First-principles data

[HSE06] Na2SiTeO6 [R3]: computed band gap = 5.26 eV
[HSE06] potassium tantalum nickel selenide (K2TaNiSe4) [C2/c]: computed band gap = 2.38 eV
[HSE06] dysprosium silver telluride (DyAgTe2) [P-421m] (remark: 4f levels left out): computed band gap = 1.44 eV
[HSE06] lanthanum silver nitride (La3AgN) [Pnma]: computed band gap = 0.00 eV
[G0W0 with spin-orbit coupling] cesium silver niobium telluride (Cs2AgNbTe4) [Fddd]: computed band gap = 2.25 eV
[HSE06] GeSi3O8 [P3221]: computed band gap = 6.97 eV
[HSE06] antiperovskite Mg3AsN: computed band gap = 2.31 eV
[HSE06] Sn3GeO8 [Immm]: computed band gap = 2.57 eV